Calculated properties

Formula  Space group  System  Theory  Remark  Result  lab value
In4P3As  P3m1  +1.6% uniaxial strain along [0001]  HSE06  -  minimum optical phonon frequency ω_min at the Γ point (imaginary modes negative) 42.50 cm⁻¹  -
YBiSbInO6  R3  at 2 GPa  r²SCAN  without LO-TO splitting  highest optical phonon frequency at Γ 668 cm⁻¹  -
Hg2Zn3MgS5Se  Cm  -  PBEsol  -  average volume per atom 22.1 A^3/atom  -
CdNbNi2  P4/mmm  -  BEEF-vdW  without LO-TO splitting  highest optical phonon frequency at Γ 234 cm⁻¹  -
Ru2ZrSi  Fm-3m  at 3 GPa  PBEsol  -  average volume per atom 14.3 A^3/atom  -
Au2BeSiS4  I-4  -  r²SCAN  -  ΔHf -0.48 eV/atom  -
Mo2Se3Te  P-6m2  -  PBEsol+SOC  doubtful  electron effective mass 0.75 mₑ  -
Ti2IrAg  P4/mmm  on the lattice of Sc2IrAg  MACE-MPA-0 (machine-learned potential)  without LO-TO splitting  highest optical phonon frequency at Γ 211 cm⁻¹  -
Ge5SSe3Te  R3m  -  r²SCAN  without LO-TO splitting  highest optical phonon frequency at Γ 254 cm⁻¹  -
InBN2  P-4m2  at 3 GPa  PBEsol  -  minimum optical phonon frequency ω_min at the Γ point (imaginary modes negative) 244.8 cm⁻¹  -
PtBaNa2O4  I-4m2  -  r²SCAN  -  density of electronic states g(E) within roughly 0.2 eV on either side of the Fermi level 1.201 states/eV per atom  -
In2ZnLaCd  I4mm  -  AM05  -  average volume per atom 23.6 A^3/atom  -
V2WC2Si  P6_3/mmc  -  PET-OMat-S (machine-learned potential)  without LO-TO splitting  highest optical phonon frequency at Γ 632 cm⁻¹  -
VInO4-III  -  +1.5% biaxial strain in the (100) plane, other dimensions held  r²SCAN  -  energy difference ΔE with respect to the unstrained lattice 3.151 meV per atom; average in-plane stress (tensile positive) 2.421 GPa  -
Y6C2NO3  C2/m  at 2 GPa  HSE06  -  density of electronic states g(E) within roughly 0.4 eV on either side of the Fermi level 0.119 states/eV per atom  -
HfTi2Zn3  P-3m1  -  PBEsol  -  elastic stiffness c33 257.0 GPa; elastic stiffness c44 46.93 GPa; Poisson's ratio νH in the Hill approximation 0.314; longitudinal sound velocity vl (polycrystalline) 4.905 km/s; polycrystalline transverse sound velocity 2.556 km/s; θD from elastic constants 339.9 K  -
Ga6Sr4O12Te  I-43m  on the lattice of Sr4Al6O12Te  LC-ωPBE  -  theoretical VBM–CBM gap 8.53 eV  -
In3AgP2Se2  P-4m2  -  HSEsol  -  theoretical VBM–CBM gap 0.81 eV  -
Zn4PdHf  P4/mmm  -  N12  -  minimum optical phonon frequency ω_min at the Γ point (imaginary modes negative) 77.36 cm⁻¹  -
Si2AsN3  P2_1  -  r²SCAN  -  average volume per atom 11.7 A^3/atom  -
ordered Mo0.5W1.5Nb  P4/mmm  -  PET-MAD-S 1.6 (machine-learned potential)  -  G_Hill 71.40 GPa; Hill Young's modulus EH 189.0 GPa; elastic stiffness c11 279.2 GPa; elastic stiffness c12 127.2 GPa; elastic stiffness c13 129.8 GPa; elastic stiffness c33 274.4 GPa  -
K2HfTeO6  Fm-3m  +1.2% uniaxial strain along [001]  r²SCAN  -  crystal density 6.160 g/cm3; mean distance to the closest neighbouring atom 2.124 Å; shortest O nearest-neighbour distance 1.925 Å; first-shell O bond distance (max.) 2.108 Å; average transverse strain -0.177 %  -
Rb2MgGeTe4  I-42m  -1.6% biaxial strain in the (100) plane  r²SCAN  doubtful  static k value 8.5  -
Os2SrO6  P-31m  -  r²SCAN  -  average volume per atom 13.9 A^3/atom  -
YBiCu2O4  P-3m1  1 + 1 superlattice  PBEsol  -  hole effective mass (harmonic mean over directions) 1.592 mₑ; median energy of optical transitions 4.926 eV  -
HgTi2Cl4  C2/m  -  rVV10  doubtful: the gap is so narrow that the bands may be inverted  electron effective mass 1.59 mₑ  -
ScTaMo4  F-43m  -  HSE06  -  average volume per atom 17.2 A^3/atom  -
ordered Rb2Te0.5Se0.5S2  Cm  -  r²SCAN  -  average volume per atom 32.2 A^3/atom  -
Cd2OTe  Pnma  -  PBEsol  -  minimum optical phonon frequency ω_min at the Γ point (imaginary modes negative) 12.84 cm⁻¹  -
β-Ga2O3  C2/m  +3% biaxial strain in the (010) plane, other dimensions held  r2SCAN+D3(BJ)-ATM  -  ⟨ε∞⟩ 3.891; directionally averaged long-wavelength refractive index 1.973  unstrained Ga2O3 (C2/m): electronic permittivity 3.7 (from n squared); unstrained Ga2O3 (β, C2/m): refractive index 1.95 (at 800 nm, approximate, anisotropy very small)
MgMoN2  P63mc  -  PET-OMat-S (machine-learned potential)  without LO-TO splitting  highest optical phonon frequency at Γ 787 cm⁻¹  -
CuPd7  Fm-3m  -  EAM (force field)  -  B0 188 GPa  -